DFT results

compound	case	method	remark	result
F on N's site in a stack of amorphous HfO2 between TiN(001) electrodes with 5.2 more O per nm²	in the electrode's outer plane at interface 1, at a site bonded to 1 Hf + 5 Ti, 8.6×10¹³ per cm²	hybrid DFT (HSE06)	one site in one model; includes another atom's leaving its site; includes a wider rearrangement of the stack; not checked against measurements	formation energy with E_F at the electrode Fermi level, relative to F2 and N2 molecules -2.94 eV
O-site F in an o-phase Hf0.5Zr0.5O2 capacitor with W(001) top and bottom electrodes	2.1 Å from the electrode's outer plane at interface 1, at a site bonded to 2 Hf + 1 W, 7.5×10¹³ per cm²	DFT (r2SCAN)	one site in one model; not checked against measurements	formation energy with E_F at the electrode Fermi level, relative to F2 and O2 molecules 0.53 eV
Si on Hf's site in a stack of amorphous HfO2 between TaN(001) electrodes	2.4 Å from the electrode's outer plane at interface 1, at a site bonded to 1 N + 6 O, 8.0×10¹³ per cm²	DFT (r2SCAN)	one site in one model; includes a wider rearrangement of the stack; not checked against measurements	defect formation energy (DFE) at the electrode E_F for Si and Hf(hcp) reservoirs 2.97 eV
F occupying one O site in a stack of orthorhombic-phase Hf0.5Zr0.5O2 between (111)-oriented TiN electrodes	8.6 Å from the electrode's outer plane at interface 2, in the orthorhombic Hf0.5Zr0.5O2, at a site bonded to 2 Hf + 1 Zr, 6.3×10¹³ per cm²	LAK	one site in one model; far spins add noise; not checked against measurements	formation energy with E_F at the electrode Fermi level, relative to F2 and O2 molecules 0.79 eV
an O vacancy in a stack of amorphous ZrO2 between TiN(001) electrodes with 5.2 more O per nm²	1.9 Å from the electrode's outer plane at interface 1, at a site bonded to 1 Ti + 2 Zr, 8.6×10¹³ per cm²	DFT (r2SCAN)	one site in one model; only metastable here; includes a wider rearrangement of the stack; not checked against measurements	formation energy with E_F at the electrode Fermi level, relative to O2 molecules 5.58 eV; scavenging energy to move this site's O into the electrode (negative if favourable), on an inner site of the electrode's N, which is pushed towards the interface or into it 5.38 eV; ΔE_scav for O from this site into a N vacancy already present in the electrode (< 0 favourable) 0.84 eV; energy cost of taking O from this site to the nearer interface (negative = energy gain) 4.43 eV
an O vacancy in a stack of amorphous SiO2 between Mo(110) electrodes with 1.8 more O per nm²	1.7 Å from the electrode's outer plane at interface 1, at a site bonded to 2 Mo + 1 Si, 8.9×10¹³ per cm²	hybrid DFT (HSE06)	one site in one model; only metastable here; includes a wider rearrangement of the stack; not checked against measurements	formation energy with E_F at the electrode Fermi level, relative to O2 molecules 4.22 eV; gettering energy of this site's O into interior interstitial sites of the electrode (negative = favorable) 3.61 eV; energy cost of taking O from this site to the nearer interface (negative = energy gain) 0.26 eV
La on Al's site in a stack of amorphous Al2O3 between Ru(0001) electrodes	8.9 Å from the electrode's outer plane at interface 2, in the amorphous Al2O3, at a site bonded to 4 O, 10.5×10¹³ per cm²	hybrid DFT (HSE06)	one site in one model; the defect moves or rebonds away from this site; includes a wider rearrangement of the stack; run without spin; a hybrid's energy for a metal is a doubtful reference; not checked against measurements	formation energy at the electrode's Fermi level (against double hcp La and fcc Al) -1.30 eV
an N vacancy in a stack of amorphous HfO2 and amorphous SiO2 between TiN(001) electrodes with 1.7 more O per nm²	in the electrode's outer plane at interface 1 (with the amorphous HfO2), at a site bonded to 5 Ti, 8.6×10¹³ per cm²	hybrid DFT (HSE06)	one site in one model; not checked against measurements	formation energy with E_F at the electrode Fermi level, relative to N2 molecules 2.57 eV
interstitial O in a stack of monoclinic HfO2(010) between Mo(110) electrodes with 5.6 more O per nm²	3.3 Å inside the electrode from interface 1, 9.4×10¹³ per cm²	hybrid DFT (HSE06)	one site in one model; not checked against measurements	formation energy with E_F at the electrode Fermi level, relative to O2 molecules -0.51 eV
vacancy on an O site in an W(110)/a-HfO2/W(110) stack enriched by 6.2 O atoms per square nanometre	5.7 Å from the electrode's outer plane at interface 1, in the amorphous HfO2, at a site bonded to 4 Hf, 8.8×10¹³ per cm²	LAK	one site in one model; includes another atom's leaving its site; includes a wider rearrangement of the stack; not checked against measurements	formation energy with E_F at the electrode Fermi level, relative to O2 molecules 5.01 eV; gettering energy of this site's O into interior interstitial sites of the electrode (negative = favorable) 5.50 eV; energy cost of taking O from this site to the nearer interface (negative = energy gain) 1.13 eV
F on O's site in a stack of amorphous HfO2 between Pt(111) electrodes	2.7 Å from the electrode's outer plane at interface 1, at a site bonded to 2 Hf + 1 Pt, 9.9×10¹³ per cm²	LAK	one site in one model; run without spin; not checked against measurements	formation energy with E_F at the electrode Fermi level, relative to F2 and O2 molecules -1.10 eV
O_i in an amorphous-SiO2 stack bounded by Ru(0001) electrodes, with 1.1 more O atoms per nm²	1.2 Å from the electrode's outer plane at interface 1, 10.5×10¹³ per cm²	DFT (r2SCAN)	one site in one model; only metastable here; only one void was searched; not checked against measurements	formation energy with E_F at the electrode Fermi level, relative to O2 molecules -3.02 eV